Computed values

When Sb₅B₂₄O₂N₂₂Br₆F (P1, No. 1) is calculated with r2SCAN+rVV10, the enthalpy of formation is -1.31 eV atom⁻¹.
We ran DFT-r2SCAN on Nb₂TaO₈ (C2/m, No. 12) and found that its enthalpy of formation is -2.78 eV atom⁻¹.
We ran DFT-r2SCAN on Sc₂BeSiN₄ (P2₁, No. 4) and found that its enthalpy of formation is -1.61 eV atom⁻¹.
When TiScCa₃O₆ (R3̄c, No. 167) is calculated with DFT-r2SCAN, the enthalpy of formation is -3.33 eV atom⁻¹.
We ran r2SCAN+rVV10 on AuWSe3 (P-1) and found that its enthalpy of formation is -0.36 eV atom⁻¹.
We ran DFT-PBEsol on Co₃FeLu₄C₄ (P4̄m2, No. 115) and found that its enthalpy of formation is -0.35 eV atom⁻¹.
When MoBiO₄ (P2₁/c, No. 14) is calculated with r2SCAN+rVV10, the enthalpy of formation is -1.85 eV atom⁻¹.
We ran DFT-r2SCAN on CrB-type CoY (Cmcm, No. 63) and found that its enthalpy of formation is -0.10 eV atom⁻¹.
When Ge₂Bi₅ (P1̄, No. 2) is calculated with r2SCAN+rVV10, the enthalpy of formation is 0.06 eV atom⁻¹.
We ran DFT-HSE06 on Ni2HfO5 (Pbam) and found that its enthalpy of formation is -1.96 eV atom⁻¹.
When IrBi₂O₅ (P2/c, No. 13) is calculated with r2SCAN+rVV10, the enthalpy of formation is -1.05 eV atom⁻¹.
We ran DFT-r2SCAN on Zr2Mn3Be14 (R-3m) and found that its enthalpy of formation is -0.11 eV atom⁻¹.
When Sn₃Ni₂Fe (Cmmm, No. 65) is calculated with DFT-r2SCAN, the enthalpy of formation is -0.04 eV atom⁻¹.
We ran r2SCAN+U on Ir₃Ru₂Ti₃Si₂O₂₀ (Cmmm, No. 65) and found that its enthalpy of formation is -2.12 eV atom⁻¹.
When ScSbO4 (I41md) is calculated with DFT-r2SCAN, the enthalpy of formation is -2.53 eV atom⁻¹.
We ran DFT-r2SCAN on ZrMgN₂ (R3̄m, No. 166) and found that its enthalpy of formation is -1.60 eV atom⁻¹.
When Co₄Cu₃O₇ (P3̄m1, No. 164) is calculated with r2SCAN+U, the enthalpy of formation is -1.05 eV atom⁻¹.
We ran r2SCAN+U on AlFeAc₂O₆ (R3̄, No. 148) and found that its enthalpy of formation is -3.26 eV atom⁻¹.
We ran DFT-r2SCAN on Ni3Sn-type InSc₃ and found that its enthalpy of formation is -0.38 eV atom⁻¹.
When MoNi₂Se₅ (C2/m, No. 12) is calculated with r2SCAN+rVV10, the enthalpy of formation is -0.42 eV atom⁻¹.
We ran DFT-r2SCAN on ZnFe2GeN4 (I-42m) and found that its enthalpy of formation is -0.20 eV atom⁻¹.
When Sr2YAlO5 (Pbcm) is calculated with DFT-r2SCAN, the enthalpy of formation is -3.36 eV atom⁻¹.
We ran r2SCAN+rVV10 on Ir₂MgSi₄O₁₂ (P1̄, No. 2) and found that its enthalpy of formation is -2.35 eV atom⁻¹.
When RuCuO₃ (Cmmm, No. 65) is calculated with DFT-r2SCAN, the enthalpy of formation is -0.93 eV atom⁻¹.
We ran DFT-r2SCAN on SrTeF₆ (I4̄, No. 82) and found that its enthalpy of formation is -2.96 eV atom⁻¹.
When HfAuNaO₃ (C2/m, No. 12) (nonmagnetic calculation) is calculated with DFT-r2SCAN, the enthalpy of formation is -2.35 eV atom⁻¹.
When HfCo2Bi (P3) is calculated with r2SCAN+rVV10, the enthalpy of formation is -0.18 eV atom⁻¹.
When V₄Ti₆Sr₉KN₂₀ (P1, No. 1) is calculated with DFT-r2SCAN, the enthalpy of formation is -1.44 eV atom⁻¹.
When Cu₃SiO₃ (Pmma, No. 51) is calculated with DFT-r2SCAN, the enthalpy of formation is -1.31 eV atom⁻¹.
We ran DFT-PBEsol on SnInV₄Nb₂ (P4/mmm, No. 123) and found that its enthalpy of formation is 0.01 eV atom⁻¹.
We ran DFT-r2SCAN on Be2AlPN4 (Pnma) and found that its enthalpy of formation is -1.25 eV atom⁻¹.
We ran DFT-r2SCAN on Nd2Fe3CoSi4 (P4/nmm) and found that its enthalpy of formation is -0.56 eV atom⁻¹.